Computed values

crystal	case	functional	remark	result
near-interface oxygen vacancy in a-Al2O3/a-InGa3Zn2O8	2.0 Å into the amorphous Al2O3 from interface 1, total charge +1, reaction: H in the O vacancy → the vacancy + H on a nearby anion	r2SCAN + transition-state theory with a kT/h prefactor	one path at one site in one model; not checked against measurements	lg(k_f/s⁻¹), ZPE-corrected, at 125 °C -16.7; lg(k_f/s⁻¹), ZPE-corrected, at 400 °C -4.4
threefold-coordinated C atom with one dangling bond and three Si neighbours, near the interface between SiO2 and 4H-SiC(11-20)	0.8 Å into the 4H-SiC from interface 1, total charge 0, reaction: C• + H2 → C-H + H	r2SCAN+rVV10 + transition-state theory with a kT/h prefactor	one path at one site in one model; the same calculation in HSE06 missed its lab check	lg(k_f/s⁻¹), ZPE-corrected, at 125 °C 10.1; lg(k_f/s⁻¹), ZPE-corrected, at 400 °C 11.5; base-10 logarithm of the reverse rate constant (s⁻¹) including zero-point energy at 125 °C 9.1; base-10 logarithm of the reverse rate constant (s⁻¹) including zero-point energy at 400 °C 10.9
Si4O5N2 on Si(001)	Si dangling bond (backed by three Si, a model of the Pb1 centre) near the interface, 1.0 Å into the Si from interface 2, total charge -1, reaction: Si-H + H in a bond of the channel → bare Si + H2	r2SCAN + transition-state theory with a kT/h prefactor	one path at one site in one model; the bonds that change differ from those named; the same calculation in HSE06 missed its lab check	lg(k_f/s⁻¹), ZPE-corrected, at 125 °C -2.1; lg(k_f/s⁻¹), ZPE-corrected, at 400 °C 4.2; base-10 logarithm of the reverse rate constant (s⁻¹) including zero-point energy at 125 °C 8.3; base-10 logarithm of the reverse rate constant (s⁻¹) including zero-point energy at 400 °C 10.4
a regular Si-Si bond near the interface of SiO2 on Si(001)	0.2 Å into the amorphous SiO2 from interface 2, total charge 0, reaction: Si-Si + NH3 → Si-NH2 + H-Si	r2SCAN+rVV10 + transition-state theory with a kT/h prefactor	one path at one site in one model; the bonds that change differ from those named; not checked against measurements	lg(k_f/s⁻¹), ZPE-corrected, at 125 °C -21.5; lg(k_f/s⁻¹), ZPE-corrected, at 400 °C -7.2; base-10 logarithm of the reverse rate constant (s⁻¹) including zero-point energy at 125 °C 3.6; base-10 logarithm of the reverse rate constant (s⁻¹) including zero-point energy at 400 °C 7.7
single oxygen vacancy near the interface between (100)-oriented orthorhombic Hf0.5Zr0.5O2 and the amorphous SiO2 beneath it	0.7 Å into the orthorhombic Hf0.5Zr0.5O2 from interface 1, total charge +1, reaction: H in the O vacancy → the vacancy + H on a nearby anion	r2SCAN + transition-state theory with a kT/h prefactor	one path at one site in one model; not checked against measurements	lg(k_f/s⁻¹), ZPE-corrected, at 125 °C -26.2; lg(k_f/s⁻¹), ZPE-corrected, at 400 °C -10.0; base-10 logarithm of the reverse rate constant (s⁻¹) including zero-point energy at 125 °C 8.6; base-10 logarithm of the reverse rate constant (s⁻¹) including zero-point energy at 400 °C 10.6
SiO2 layer on Si0.75Ge0.25(001) strained to match silicon in-plane	Si dangling bond (backed by two Si and one Ge, a centre of the Pb family) near the interface, 0.9 Å into the Si0.75Ge0.25 from interface 1, total charge 0, reaction: Si-H → bare Si + H in a nearby bond	HISS + transition-state theory with a kT/h prefactor	one path at one site in one model; more than one step, with one saddle converged; the same calculation in HSE06 missed its lab check	lg(k_f/s⁻¹), ZPE-corrected, at 125 °C -22.4; lg(k_f/s⁻¹), ZPE-corrected, at 400 °C -7.7
threefold-coordinated C atom with one dangling bond and three Si neighbours, near the interface between Al2O3 and 4H-SiC(0001)	1.0 Å into the 4H-SiC from interface 2, the C face, (000-1), of 4H-SiC against Al2O3, total charge +1, reaction: among the atoms of C-H + H on an anion, a step that breaks C-H, O-Al and O-H and forms C-H, O-H and Al-O	r2SCAN + transition-state theory with a kT/h prefactor	one path at one site in one model; a more direct path may be much lower; not checked against measurements	lg(k_f/s⁻¹), ZPE-corrected, at 125 °C -5.0; lg(k_f/s⁻¹), ZPE-corrected, at 400 °C 2.6; base-10 logarithm of the reverse rate constant (s⁻¹) including zero-point energy at 125 °C 1.2; base-10 logarithm of the reverse rate constant (s⁻¹) including zero-point energy at 400 °C 6.2
Si dangling bond back-bonded to two Si and one O near the interface of the HfO2/SiO2/Si(001) stack	0.6 Å into the Si from interface 1, the upper (001) face of Si against SiO2, total charge 0, reaction: Si-H + NH3 → Si-NH2 + H2	r2SCAN + transition-state theory with a kT/h prefactor	one path at one site in one model; an end point may not be fully relaxed; not checked against measurements	lg(k_f/s⁻¹), ZPE-corrected, at 125 °C -3.7; lg(k_f/s⁻¹), ZPE-corrected, at 400 °C 3.3; base-10 logarithm of the reverse rate constant (s⁻¹) including zero-point energy at 125 °C -6.2; base-10 logarithm of the reverse rate constant (s⁻¹) including zero-point energy at 400 °C 1.8
near-interface oxygen vacancy in a-Al2O3/a-SiO2	0.6 Å into the amorphous Al2O3 from interface 1, total charge +2, reaction: H in the O vacancy + H on a nearby anion → the vacancy + H2	HSE06 + transition-state theory with a kT/h prefactor	one path at one site in one model; the H2 is bound to the site; not checked against measurements	lg(k_f/s⁻¹), ZPE-corrected, at 125 °C 0.6; lg(k_f/s⁻¹), ZPE-corrected, at 400 °C 5.9
a Si dangling bond (backed by three Si) near the interface of Si2N2O on Si(001)	1.0 Å into the Si from interface 2, total charge 0, reaction: Si-H → bare Si + H on a nearby anion	HISS + transition-state theory with a kT/h prefactor	one path at one site in one model; the same calculation in HSE06 missed its lab check	lg(k_f/s⁻¹), ZPE-corrected, at 125 °C -23.5; lg(k_f/s⁻¹), ZPE-corrected, at 400 °C -8.4; base-10 logarithm of the reverse rate constant (s⁻¹) including zero-point energy at 125 °C -3.2; base-10 logarithm of the reverse rate constant (s⁻¹) including zero-point energy at 400 °C 3.6
Si dangling bond back-bonded to three N atoms near the interface of Si3N4 on the polar faces of GaN	1.0 Å into the amorphous Si3N4 from interface 2, the N face, (000-1), of GaN against Si3N4, total charge 0, reaction: Si• + H2O → Si-OH + H	LC-ωPBE + transition-state theory with a kT/h prefactor	one path at one site in one model; the released atom ends up bonded, not free; not checked against measurements	lg(k_f/s⁻¹), ZPE-corrected, at 125 °C 5.1; lg(k_f/s⁻¹), ZPE-corrected, at 400 °C 8.5
an O vacancy near the interface of amorphous Al2O3 on bixbyite In2O3(001)	4.7 Å into the bixbyite In2O3 from interface 1, total charge +2, reaction: H in the O vacancy + H on a nearby anion → the vacancy + H2	HSE06 + transition-state theory with a kT/h prefactor	one path at one site in one model; the H2 is bound to the site; not checked against measurements	lg(k_f/s⁻¹), ZPE-corrected, at 125 °C 1.7; lg(k_f/s⁻¹), ZPE-corrected, at 400 °C 6.5
dangling bond on a Ge atom back-bonded to two Ge and one Si, near the interface between SiO2 and unstrained Si0.25Ge0.75(001)	0.5 Å into the Si0.25Ge0.75 from interface 2, total charge 0, reaction: Ge-H → bare Ge + H in a nearby bond	HISS + transition-state theory with a kT/h prefactor	one path at one site in one model; the same calculation in HSE06 missed its lab check	lg(k_f/s⁻¹), ZPE-corrected, at 125 °C -20.3; lg(k_f/s⁻¹), ZPE-corrected, at 400 °C -6.5
near-interface oxygen vacancy in a-HfO2/a-In2O3	6.5 Å into the amorphous In2O3 from interface 2, total charge +1, reaction: H in the O vacancy → the vacancy + H on a nearby anion	HISS + transition-state theory with a kT/h prefactor	one path at one site in one model; not checked against measurements	lg(k_f/s⁻¹), ZPE-corrected, at 125 °C -9.3; lg(k_f/s⁻¹), ZPE-corrected, at 400 °C 0.0; base-10 logarithm of the reverse rate constant (s⁻¹) including zero-point energy at 125 °C -14.7; base-10 logarithm of the reverse rate constant (s⁻¹) including zero-point energy at 400 °C -3.2
regular Hf–O bond near the interface between amorphous InGaZnO4 and amorphous HfO2 on top of it	1.5 Å into the amorphous HfO2 from interface 2, total charge 0, reaction: Hf-O + H2 → Hf-H + H-O	HISS + transition-state theory with a kT/h prefactor	one path at one site in one model; an end point may not be fully relaxed; not checked against measurements	lg(k_f/s⁻¹), ZPE-corrected, at 125 °C 3.6; lg(k_f/s⁻¹), ZPE-corrected, at 400 °C 7.6; base-10 logarithm of the reverse rate constant (s⁻¹) including zero-point energy at 125 °C 9.6; base-10 logarithm of the reverse rate constant (s⁻¹) including zero-point energy at 400 °C 11.2
an O vacancy near the interface of amorphous SiO2 on amorphous InGaZnO4	1.3 Å into the amorphous SiO2 from interface 2, total charge +1, reaction: among the atoms of Si-H-Si, a step that breaks In-O, Zn-O, Zn-O, O-Si and Si-H and forms In-O, Zn-O, Si-Si and O-H	r2SCAN + transition-state theory with a kT/h prefactor	one path at one site in one model; a more direct path may be much lower; not checked against measurements	lg(k_f/s⁻¹), ZPE-corrected, at 125 °C -42.9; lg(k_f/s⁻¹), ZPE-corrected, at 400 °C -19.9
As dangling bond (back-bonded to two Ga) near the Al2O3/As-terminated GaAs(001) interface	0.7 Å into the GaAs from interface 1, the upper As-terminated (001) face of GaAs against Al2O3, total charge +1, reaction: As-H + H in a bond of the channel → bare As + H2	r2SCAN + transition-state theory with a kT/h prefactor	one path at one site in one model; the bonds that change differ from those named; an end point may not be fully relaxed; a higher saddle may be missing; more than one step, with one saddle converged; the path dips below its start; the reactants have a lower arrangement; not checked against measurements	lg(k_f/s⁻¹), ZPE-corrected, at 125 °C 4.2; lg(k_f/s⁻¹), ZPE-corrected, at 400 °C 8.0
Si dangling bond back-bonded to three Si atoms near the Al2O3/Si(001) interface	0.5 Å into the Si from interface 2, the lower (001) face of Si against Al2O3, total charge +1, reaction: Si-H + H in a bond of the channel → bare Si + H2	HISS + transition-state theory with a kT/h prefactor	one path at one site in one model; the same calculation in HSE06 missed its lab check	lg(k_f/s⁻¹), ZPE-corrected, at 125 °C 1.6; lg(k_f/s⁻¹), ZPE-corrected, at 400 °C 6.4; base-10 logarithm of the reverse rate constant (s⁻¹) including zero-point energy at 125 °C 5.9; base-10 logarithm of the reverse rate constant (s⁻¹) including zero-point energy at 400 °C 9.0
a Si dangling bond (backed by two Si and one Ge) near the interface of HfO2/SiO2 on Si0.75Ge0.25(001) strained to Si	0.4 Å into the Si0.75Ge0.25 from interface 1, the upper (001) face of Si0.75Ge0.25 against SiO2, total charge 0, reaction: Si-H → bare Si + H in a nearby bond	r2SCAN + transition-state theory with a kT/h prefactor	one path at one site in one model; the same calculation in HSE06 missed its lab check	lg(k_f/s⁻¹), ZPE-corrected, at 125 °C -17.2; lg(k_f/s⁻¹), ZPE-corrected, at 400 °C -4.7
near-interface As dangling bond backed by Al, Ga and In (one each) in an Al2O3 on As-terminated In0.5Ga0.5As(001) stack	1.1 Å into the In0.5Ga0.5As from interface 1, the upper As-terminated (001) face of In0.5Ga0.5As against Al2O3, total charge 0, reaction: among the atoms of As• + H2O, a step that breaks O-H and forms As-H	HISS + transition-state theory with a kT/h prefactor	one path at one site in one model; a more direct path may be much lower; may include a change elsewhere in the stack; not checked against measurements	lg(k_f/s⁻¹), ZPE-corrected, at 125 °C 8.9; lg(k_f/s⁻¹), ZPE-corrected, at 400 °C 10.7
near-interface Ga dangling bond backed by three N, Al2O3 on Al0.25Ga0.75N(0001)	0.9 Å into the Al0.25Ga0.75N from interface 1, the Ga face, (0001), of Al0.25Ga0.75N against Al2O3, total charge 0, reaction: Ga• + H2 → Ga-H + H	HISS + transition-state theory with a kT/h prefactor	one path at one site in one model; not checked against measurements	lg(k_f/s⁻¹), ZPE-corrected, at 125 °C 6.3; lg(k_f/s⁻¹), ZPE-corrected, at 400 °C 9.2
near-interface oxygen vacancy in a-HfO2/a-SiO2	0.3 Å into the amorphous HfO2 from interface 1, total charge +1, reaction: H in the O vacancy → the vacancy + H on a nearby anion	HISS + transition-state theory with a kT/h prefactor	one path at one site in one model; not checked against measurements	lg(k_f/s⁻¹), ZPE-corrected, at 125 °C -15.7; lg(k_f/s⁻¹), ZPE-corrected, at 400 °C -3.8
regular O atom near the interface of amorphous Al2O3 on ZnO(11-20)	3.1 Å into the amorphous Al2O3 from interface 1, total charge +1, reaction: O-H → H on another O, sought towards the channel's middle	HISS + transition-state theory with a kT/h prefactor	one path at one site in one model; not checked against measurements	lg(k_f/s⁻¹), ZPE-corrected, at 125 °C -4.2; lg(k_f/s⁻¹), ZPE-corrected, at 400 °C 3.0; base-10 logarithm of the reverse rate constant (s⁻¹) including zero-point energy at 125 °C 3.7; base-10 logarithm of the reverse rate constant (s⁻¹) including zero-point energy at 400 °C 7.7
near-interface oxygen vacancy in a-ZrO2/a-Al2O3	1.9 Å into the amorphous Al2O3 from interface 1, total charge +1, reaction: H in the O vacancy → the vacancy + H on a nearby anion	r2SCAN + transition-state theory with a kT/h prefactor	one path at one site in one model; the reactants have a lower arrangement; not checked against measurements	lg(k_f/s⁻¹), ZPE-corrected, at 125 °C -14.2; lg(k_f/s⁻¹), ZPE-corrected, at 400 °C -2.9
Ga dangling bond back-bonded to three N atoms near the interface of SiO2 on the polar faces of GaN	0.7 Å into the GaN from interface 1, the Ga face, (0001), of GaN against SiO2, total charge 0, reaction: Ga-H + H2O → Ga-OH + H2	HSE06 + transition-state theory with a kT/h prefactor	one path at one site in one model; the molecule starts bonded to another atom; an end point may not be fully relaxed; more than one step, with one saddle converged; not checked against measurements	lg(k_f/s⁻¹), ZPE-corrected, at 125 °C -20.7; lg(k_f/s⁻¹), ZPE-corrected, at 400 °C -6.7